First-principles data

[BSE on r2SCAN] monoclinic (NO₂)H₂F₂(HF₂) (C2/m): N K-edge XLD = 23.346 Mb, Bethe-Salpeter exciton binding energy Eb of the first N 1s absorption peak = 9.5 eV
[BSE on r2SCAN] monoclinic (HF)₃(NF₃) (P2₁): N K-edge XLD = 10.437 Mb, Bethe-Salpeter exciton binding energy Eb of the first N 1s absorption peak = 9.4 eV
[BSE on r2SCAN] trigonal CuNBr (P3̄m1): N K-edge XLD = 16.314 Mb, Bethe-Salpeter exciton binding energy Eb of the first N 1s absorption peak = 4.3 eV
[BSE on r2SCAN] tetragonal (NF₄)(HF₂) (I4̄m2): N K-edge XLD = 1.758 Mb, Bethe-Salpeter exciton binding energy Eb of the first N 1s absorption peak = 7.7 eV
[BSE on r2SCAN] rhombohedral (NO₂)BF₄ (R3m): N K-edge XLD = 23.338 Mb, Bethe-Salpeter exciton binding energy Eb of the first N 1s absorption peak = 9.9 eV
[BSE on r2SCAN] monoclinic (NF₃)(BrF₅) (Cm): N K-edge XLD = 19.167 Mb, Bethe-Salpeter exciton binding energy Eb of the first N 1s absorption peak = 5.4 eV